| Formula | Space group | System | Method | Remark | Result |
|---|---|---|---|---|---|
| SiH3SiH2SiH2 adsorbate on tetragonal WSi2(112) (Si termination) precovered with CH3 at 4.8 nm⁻² | - | periodic surface cell of 1.24 square nanometres | optB88-vdW//rev-vdW-DF2 | the same calculation in rev-vdW-DF2 missed its lab check on clean surfaces | formation energy (against SiH4(g) and H2(g)) 0.16 eV; change in adsorption energy from the clean surface (positive if weaker) 1.26 eV |
| L10 TiAl(101) / 7 atomic planes of N-terminated rock-salt TiN(111) / L10 TiAl(101) junction | - | layer sequence from the bottom, lattice-matched with 2:4:2 surface cells, maximum strain of 4%, close-packed rows unrotated, leads aligned with each other | r2SCAN + Landauer transport | this method missed its lab check on sharp joins of pure metals; an idealized interface; may not be converged; its magnetic state is unsure | mean electron reflection probability (incident from the lower TiAl) 67.9 %; mean electron reflection probability (incident from the upper TiAl) 79.2 % |
| In-Ga-Zn oxide (amorphous, 2:1:3 metal atomic ratio) | - | In atom (with a share of the trapped electrons; neighbours O at 2.06, 2.19, 2.30 and 2.64 Å; nearest metal In at 2.73 Å; 1.56 Å from the defect) at an O vacancy with one H 2.2 Å away (charge -1; as H on metal; the missing O was bonded to 1 Ga and 2 Zn; the metals nearest to the vacant site are In at 1.6 Å, In at 1.8 Å, Ga at 2.5 Å, Zn at 2.6 Å and Zn at 3.2 Å) | r2SCAN | such values missed their lab check, which had only other elements; a learned potential made the glass; the structure isn't a minimum in HSE06; metals trap two of the electrons, and in HSE06 such forms are almost never as stable as charge +1; includes a lasting rearrangement of the glass | quadrupole coupling C_Q of ¹¹⁵In 331 MHz; field-gradient asymmetry η 0.85 |
| CH3(ad) on a Rh(211) slab preloaded with 1.7 C5H4Et groups per nm² | - | periodic surface cell of 1.78 square nanometres | RPBE//rev-vdW-DF2 | the same calculation in rev-vdW-DF2 missed its lab check on clean surfaces; the clean surface's cell may differ in width | change in adsorption energy from the clean surface (positive if weaker) 0.05 eV |
| amorphous gallium zinc oxide with an atomic Ga:Zn ratio of 5:1 | - | Ga atom (bonded to 4 O; 3.97 Å from the defect) at two interstitial H from a split H2 (charge 0; as one H on metal and a hydroxyl; the metals nearest to either H are Ga at 1.6 Å, Ga at 2.4 Å, Ga at 2.5 Å, Zn at 2.8 Å and Ga at 3.0 Å) | r2SCAN | not checked against measurements; a learned potential made the glass; with the core hole its sign may differ | initial-state Ga 1s binding-energy shift (relative to its element's mean in the defect-free film) -0.05 eV; initial-state Ga 1s binding-energy shift (relative to the same atom without the defect) 0.00 eV |
| 8-cation-layer free-standing (100) slab of NaCl-type AlN (Fm-3m) | - | 2×2 surface unit cell, area 32 Å², H2O adsorbed on both sides, 2 on each | r2SCAN on r2SCAN+rVV10 geometries | not checked against measurements; it may have no barrier to the lower form; sensitive to the arrangement of H; only metastable | magnitude of the difference between its faces' vacuum levels 0.00 eV |
| C5H5N/bare ZrN(100) | - | non-dissociative adsorption, θ = 0.73 nm⁻² | vdW-DF2 | the same calculation in r2SCAN+rVV10 missed its lab check | adsorption energy (negative if bound) -1.48 eV |
| diamond cubic silicon | Fd-3m | S_Si-Ni_i pair, charge +1, spin 1/2, about C1 symmetry, nucleus: S with 1 Ni at 2.22 Å and 3 Si at 2.29 to 2.49 Å, part of the defect, 2.22 Å from the atom with the most spin | DD-PBE0 on HSE06 geometries | the isotropic part lacks core polarization | isotropic ³³S hyperfine coupling a 178 MHz; axial ³³S hyperfine coupling b (A∥ = a + 2b) 3.07 MHz |
| bare Cu(111) | - | surface Cu atom (bonded to H and 9 Cu, and to Si of the adsorbate; 0.1 Å above the adsorbate-free surface's top heavy atom) beside the adsorbed product of the step SiH3* → SiH2* + H* (earlier: SiH4 dissociates at its bond to H), coverage 1.14 per nm² | PBEsol ΔSCF on r2SCAN+rVV10 geometries | its lab check passed, but had no case like this; the product may have lower forms | core-level Cu 2p3/2 binding energy (from the Fermi level, calibrated to one measured line) 933.05 eV; core-level Cu 2p3/2 binding-energy shift (relative to the substrate's own line) 0.24 eV |
| short-circuited CoSi2/o-Hf0.5Zr0.5O2/CoSi2 heterostructure (polar Pca2_1 phase, Si-terminated electrodes, all layers (001)-oriented) | - | 8 cation planes thick, ordered alloy, fluorite-type CoSi2 strained to fit the film, abrupt single-domain model, polarization counted from cubic fluorite, with 1 O added for each outermost cation at its top interface, polarized toward the top interface | PBEsol on r2SCAN+rVV10 geometries | the same calculation in HSE06 missed its lab check; the electrode is strained by up to 5.1%; an electrode reconstructed | electron barrier (interface that the polarization points away from) 1.22 eV; electron barrier (interface that the polarization points toward) 0.96 eV; hole barrier (interface that the polarization points away from) 2.80 eV; hole barrier (interface that the polarization points toward) 3.06 eV |
| gaseous Al(NCO) | - | name: (isocyanato)aluminium | binary-encounter-Bethe (BEB) theory on G0W0 levels//ωB97X-D3(BJ) | not checked against measurements | total electron-impact ionization cross section at 10 eV 0.148 Å²; total electron-impact ionization cross section at 12 eV 0.740 Å²; total electron-impact ionization cross section at 15 eV 1.81 Å²; total electron-impact ionization cross section at 20 eV 3.52 Å²; total electron-impact ionization cross section at 30 eV 5.84 Å²; total electron-impact ionization cross section at 50 eV 7.62 Å² |
| monoclinic zirconium dioxide | P21/c | C_O-Ge_Zr pair, charge +1, spin 1/2, on the O site with 4 Zr at a mean 2.21 Å, about C1 symmetry, nucleus: Zr with 7 O at 2.02 to 2.33 Å, 3.24 Å from the atom with the most spin | r2SCAN on HSE06 geometries | this charge is never the stable one; the isotropic part lacks core polarization; in a test radical the isotropic part was over 25% off the all-electron value | axial ⁹¹Zr hyperfine coupling b (A∥ = a + 2b) -1.40 MHz |
| SiH4 adsorbed on the Si-terminated Mo3Si(110) surface precovered with 17.7 Si atoms/nm² | - | periodic surface cell of 1.35 square nanometres | RPBE//rev-vdW-DF2 | the same calculation in rev-vdW-DF2 missed its lab check on clean surfaces; the search may have missed a lower arrangement of the layer | adsorption energy (negative if bound) 0.17 eV |
| surface Rh(CH2CHCH2)(CH2CHCH) splitting into Rh(CH2CHCH2) and CH2CHCH, all adsorbed, on Al/Rh-terminated RhAl(110) precovered with 3.0 I per nm² | - | periodic surface cell of 1.01 square nanometres | rev-vdW-DF2 | this method missed its lab check on clean surfaces' barriers; the barrier may be too high, as the path starts above the reactants' lowest state; the saddle has no imaginary mode on a rigid slab; the barrier may be too low, as DFT didn't follow the whole path | activation barrier from the adsorbed reactant 1.50 eV; reverse activation barrier from the separately adsorbed products 1.33 eV |
| the reaction H2* + F* → HF* + H* on Ir(211) precovered with 14.6 F per nm² | - | 1.09 nm² cell | harmonic transition-state theory on optB88-vdW//rev-vdW-DF2 | the same calculation in rev-vdW-DF2 missed its lab check on clean surfaces' barriers; the layer rearranges into a higher form than its reference, and a lower one may exist; the layer has a lower arrangement that the search missed; a lower minimum lies just before the saddle | log10 of the forward rate constant in s⁻¹ (200 °C, per site at unit coverages) 8.7; log10 of the forward rate constant in s⁻¹ (300 °C, per site at unit coverages) 8.7; log10 of the forward rate constant in s⁻¹ (400 °C, per site at unit coverages) 8.8 |
| diffusion of the interstitial N along the (103)[010] symmetric tilt grain boundary in C11b MoSi2 | - | - | r2SCAN | not checked against measurements | migration barrier (along [010]) 0.80 eV; migration barrier (along [-301]) 1.92 eV; migration barrier in the easiest direction minus the bulk's -0.16 eV; migration barrier in the easiest direction minus the bulk's, plus the segregation energy -1.52 eV |